Computed values

DFT (r2SCAN) predicts that La3MgCo (space group Pm-3m) has a color coordinate L* of 79, an a* of -3, a b* coordinate in CIELAB colour space of 8 and a C* value in CIELAB color space of 8.
DFT (r2SCAN) predicts that RuPdZnAl (space group F-43m) has a color coordinate L* of 76, an a* of -2, a b* coordinate in CIELAB colour space of 2 and a C* value in CIELAB color space of 3.
DFT (r2SCAN) predicts that Fe3Al (space group I4/mmm) has a color coordinate L* of 79, an a* of 0.00, a b* coordinate in CIELAB colour space of 3 and a C* value in CIELAB color space of 3.
DFT (r2SCAN) predicts that CaCuZn (space group Pnma) has a color coordinate L* of 87, an a* of -3, a b* coordinate in CIELAB colour space of 3 and a C* value in CIELAB color space of 4.
DFT (r2SCAN) gives PdCu5Zn6 (space group Cmmm) a color coordinate L* of 91, an a* of 5, a b* coordinate in CIELAB colour space of 34 and a C* value in CIELAB color space of 34.
DFT (r2SCAN) gives Y2MgTiN (space group P4/mmm) a color coordinate L* of 73, an a* of 0.00, a b* coordinate in CIELAB colour space of -2 and a C* value in CIELAB color space of 2.
DFT (r2SCAN) gives CoIrGe4 (space group P4/mmm) a color coordinate L* of 77, an a* of 1, a b* coordinate in CIELAB colour space of 2 and a C* value in CIELAB color space of 2.
DFT (r2SCAN) gives V5Mo4Co (space group P4/mmm) a color coordinate L* of 81, an a* of 1, a b* coordinate in CIELAB colour space of 1 and a C* value in CIELAB color space of 2.
DFT (r2SCAN) predicts that Y4PtAg3 (space group Pmm2) has a color coordinate L* of 78, an a* of 6, a b* coordinate in CIELAB colour space of 9 and a C* value in CIELAB color space of 10.
DFT (r2SCAN) gives Ta2V3Mn (space group P63/mmc) a color coordinate L* of 83, an a* of -1, a b* coordinate in CIELAB colour space of 0.00 and a C* value in CIELAB color space of 1.
DFT (r2SCAN) predicts that Gd2FeCo2 (space group Immm) has a color coordinate L* of 77, an a* of 1, a b* coordinate in CIELAB colour space of 0.00 and a C* value in CIELAB color space of 1.
DFT (r2SCAN) gives La (space group P6/mmm) a color coordinate L* of 87, an a* of 0.00, a b* coordinate in CIELAB colour space of -1 and a C* value in CIELAB color space of 1.
DFT (r2SCAN) predicts that Sc2Zn3In3 (space group Pm) has a color coordinate L* of 82, an a* of -2, a b* coordinate in CIELAB colour space of 5 and a C* value in CIELAB color space of 5.
DFT (r2SCAN) gives CuPd2Se2 (space group Ibam) a color coordinate L* of 74, an a* of 3, a b* coordinate in CIELAB colour space of 5 and a C* value in CIELAB color space of 6.
DFT (r2SCAN) gives Fe2Co3 (space group C2/m) a color coordinate L* of 79, an a* of 1, a b* coordinate in CIELAB colour space of 3 and a C* value in CIELAB color space of 3.
DFT (r2SCAN) predicts that MgNb2Ni9 (space group P4/mmm) has a color coordinate L* of 84, an a* of 1, a b* coordinate in CIELAB colour space of -1 and a C* value in CIELAB color space of 1.
DFT (r2SCAN) predicts that La2IrPt (space group P21/m) has a color coordinate L* of 79, an a* of -1, a b* coordinate in CIELAB colour space of -1 and a C* value in CIELAB color space of 2.
r2SCAN+rVV10 predicts that Y5HfSb6 (space group C2/m) has a color coordinate L* of 71, an a* of -1, a b* coordinate in CIELAB colour space of 2 and a C* value in CIELAB color space of 2.
DFT (r2SCAN) gives ScZr2Al (space group I4/mmm) a color coordinate L* of 81, an a* of 3, a b* coordinate in CIELAB colour space of 1 and a C* value in CIELAB color space of 3.
r2SCAN+rVV10 gives La4GeTe2Se (space group P2/m) a color coordinate L* of 59, an a* of 0.00, a b* coordinate in CIELAB colour space of -1 and a C* value in CIELAB color space of 1.
DFT (r2SCAN) predicts that Ti2ZnIn (space group P4/mmm) has a color coordinate L* of 76, an a* of 0.00, a b* coordinate in CIELAB colour space of 0.00 and a C* value in CIELAB color space of 1.
DFT (r2SCAN) predicts that BaIr2GaGe (space group P4/nmm) has a color coordinate L* of 76, an a* of 4, a b* coordinate in CIELAB colour space of -2 and a C* value in CIELAB color space of 5.
DFT (r2SCAN) gives Cu3Bi (space group Pm-3m) a color coordinate L* of 82, an a* of 0.00, a b* coordinate in CIELAB colour space of -1 and a C* value in CIELAB color space of 1.
DFT (r2SCAN) predicts that Cr2AlC (space group R3m) has a color coordinate L* of 74, an a* of 1, a b* coordinate in CIELAB colour space of 2 and a C* value in CIELAB color space of 3.